| Formula | Symmetry | System | Theory | Remark | Computed electronic band gap [eV] | expt. |
|---|---|---|---|---|---|---|
| Ti3S3SeTe2 | P31m, #157 | - | HSE06+D3(BJ) | - | 0.00 | - |
| RbSe | P-6m2, #187 | - | WC | - | 0.68 | - |
| Pt4CuAl3 | P4/mmm, #123 | - | DFT-PBEsol | - | 0.00 | - |
| RbCaH2F | P4/mmm, #123 | ε_[100] = +1.6%, uniaxial | DFT (LDA) | - | 2.69 | - |
| MoF3 | C2/m, #12 | - | DFT-HSE06 | - | 1.35 | - |
| In5Al | C2/m, #12 | - | HSE12s | doubtful: it relaxed to a cell whose proportions differ from the given one's by over 8% | 0.00 | - |
| baddeleyite TiO2 | - | (001) plane strained biaxially by +3%, remaining dimensions unchanged | B3PW91 | - | 4.19 | unstrained TiO2 (phase not stated): band gap = 3.0 eV (bulk) |
| Ti3NbAl4 | Pm, #6 | - | HSE12+SOC | - | 0.00 | - |
| AgCuZn2 | P4/mmm, #123 | - | DFT-HSE06 | - | 0.00 | - |
| ordered Mg0.5Hg0.5S | P3m1, #156 | +2.25% [1-100] uniaxial strain, lateral dimensions fixed | DD-RSH-CAM | - | 1.95 | - |
| Mo2NbSb | P4_2/mmc, #131 | - | DFT-HSE06 | - | 0.00 | - |
| ordered Sc0.5Al0.5N | P-4m2, #115 | - | GLLB-SC | - | 4.34 | - |
| Ag2GaInO4 | P-3m1, #164 | - | PBEsol0 | - | 2.37 | - |
| ScGa4AlSb6 | P3m1 | - | HISS+SOC | - | 0.87 | - |
| Ga6AsSb5 | P3m1, #156 | - | HISS | - | 0.29 | - |
| Sr2MgZnN | P4/mmm, #123 | - | DFT-PBEsol | - | 0.00 | - |